DFT results

Sc4Hf3TiN8 [R-3m] by r2SCAN meta-GGA → formation energy per atom -2.10 eV per atom
Tl4ErY3S8 [R-3m, rhombohedral] by r2SCAN+rVV10 → formation energy per atom -1.74 eV per atom
Sr6InGa2 [Immm, orthorhombic] by r2SCAN meta-GGA → formation energy per atom -0.35 eV per atom
Ra2GeTe2Se2 [P2_1/m, monoclinic] by r2SCAN+rVV10 → formation energy per atom -1.41 eV per atom
Au6GaSn2 [C2/m, monoclinic] by r2SCAN meta-GGA → formation energy per atom -0.08 eV per atom
Hf4C2SbP [P-6m2] by r2SCAN meta-GGA → formation energy per atom -1.03 eV per atom
Ca2Ir3Ga5 [Ibam] by r2SCAN meta-GGA → formation energy per atom -0.67 eV per atom
CuPdPuO6 [P-1, triclinic] by r2SCAN+U → formation energy per atom -1.48 eV per atom
C10H15NO2S [P2_1, monoclinic] by r2SCAN+rVV10 → formation energy per atom -0.19 eV per atom
LaY5Sc2 [Pbam, orthorhombic] by r2SCAN meta-GGA → formation energy per atom 0.07 eV per atom
Mg8PdSn2 [Immm, orthorhombic] by r2SCAN meta-GGA → formation energy per atom -0.23 eV per atom
C11H16Cl2HgN4 [P-1, triclinic] by r2SCAN+rVV10 → formation energy per atom -0.14 eV per atom
GeCl2 [C2/c] by r2SCAN+rVV10 → formation energy per atom -0.92 eV per atom
C2H8I6N4S2 [C2/c, monoclinic] by r2SCAN+rVV10 → formation energy per atom -0.21 eV per atom
BaMg2In [Cmcm, orthorhombic] by r2SCAN meta-GGA → formation energy per atom -0.28 eV per atom
KAmO4 [C2/c, monoclinic] by r2SCAN meta-GGA → formation energy per atom -1.94 eV per atom
XeF3 [P2_1/c, monoclinic] by r2SCAN+rVV10 → formation energy per atom -0.74 eV per atom
CsCeSe2 [P6_3/mmc, hexagonal] by r2SCAN+rVV10 → formation energy per atom -2.03 eV per atom
NH4NaMnP2O7·3H2O [Cc] by r2SCAN+U → formation energy per atom -1.59 eV per atom
C15H12N4O2 [P-1, triclinic] by r2SCAN+rVV10 → formation energy per atom -0.03 eV per atom
Cs2CuPu3O12 [P-1] by r2SCAN+U → formation energy per atom -2.20 eV per atom
SrCaAu2In4 [Amm2] by r2SCAN meta-GGA → formation energy per atom -0.63 eV per atom
Rb4KNp3O12 [Im-3m, cubic] by r2SCAN meta-GGA → formation energy per atom -2.70 eV per atom
Y3RhPd2In2Sn [Amm2, orthorhombic] by r2SCAN meta-GGA → formation energy per atom -0.91 eV per atom